Crystal; Symmetry; System; Functional; Remark; Surface energy [J/m²]
tetragonal ordered Mg0.5Zn0.5La(110) surface; No. 123; thickness t = 8.0 Å; r²SCAN; -; 0.8
trigonal Ni5 Pt1(10-10) surface; No. 164; thickness t = 6.6 Å; r²SCAN; -; 2.2
rhombohedral O2 Sr1 Zn1(11-20) surface; No. 166; thickness t = 3.8 Å; PBEsol; -; 0.5
monoclinic Pb3 S2 Se1(010) surface; No. 15; thickness t = 12.7 Å; PET-MAD-S 1.6 (machine-learned potential); -; 0.3
trigonal Ca1 Ge2 In2(11-20) surface; No. 164; thickness t = 6.6 Å; PBEsol; -; 0.7
Ru3Ir2NiAl2; P4/mmm; (110) surface, 7.7 Å film; optB88-vdW; doubtful: it includes the strain energy of another functional's geometry; 2.7
orthorhombic Cd2 Se1 Te2 Zn1(100) surface; No. 36; thickness t = 13.2 Å; r²SCAN+D3(BJ)-ATM; -; 0.4
orthorhombic Nb1 Ni2 Rh1(001) surface; No. 59; thickness t = 9.2 Å; PBEsol; -; 2.8
rhombohedral Co1 Ni3 Pt3(11-20) surface; No. 160; thickness t = 5.3 Å; GAM; doubtful: it includes the strain energy of another functional's geometry; 1.9
cubic Ca1 Ir1 Y1(110) surface; No. 216; thickness t = 7.1 Å; PET-MAD-S 1.6+D3(BJ) (machine-learned potential); -; 1.2
PbFCl-type NdSF(100) surface; -; thickness t = 5.8 Å; PBEsol; -; 0.8
AgBi2Se3Cl; P21/m; (010) surface, 6.1 Å film; r²SCAN; doubtful: it includes the strain energy of another functional's geometry; 0.4
tetragonal Ag1 Au4 Nb1(110) surface; No. 123; thickness t = 6.1 Å; HSE06; doubtful: it includes the strain energy of another functional's geometry; 1.3
trigonal O1 Zr2(11-20) surface; No. 164; thickness t = 8.2 Å; r²SCAN; -; 1.9
trigonal Co1 H6 K2 Mg1(11-20) surface; No. 164; thickness t = 8.6 Å; r²SCAN+rVV10; -; 0.4
hexagonal Pt2 Si3(10-10) surface; No. 194; thickness t = 10.1 Å; r²SCAN; -; 1.9
tetragonal Ag1 Ba5(110) surface; No. 123; thickness t = 8.8 Å; PET-MAD-S 1.6 (machine-learned potential); -; 0.3
Sc3RhAl3Si2; P-62m; (10-10) surface, 5.7 Å film; vdW-DF3-opt2; doubtful: it includes the strain energy of another functional's geometry; 1.7
Zr4GeC2As; P-6m2; (11-20) surface, 5.0 Å film; r²SCAN; -; 2.0
half-Heusler ZrRuSb(110) surface; -; thickness t = 6.6 Å; HSE06; doubtful: it includes the strain energy of another functional's geometry; 1.5
cubic Co2 Ga1 Ir1(110) surface; No. 216; thickness t = 6.2 Å; MACE-MPA-0 (machine-learned potential); -; 1.8
orthorhombic O1 Zn1(100) surface; No. 62; thickness t = 14.2 Å; Tersoff (force field); -; 0.6
Ta6W5Ru; Immm; (001) surface, 13.6 Å film; r²SCAN; -; 3.2
monoclinic Al3 As1 B2 P4(010) surface; No. 8; thickness t = 3.6 Å; PBEsol+D3(BJ); doubtful: it includes the strain energy of another functional's geometry; 1.0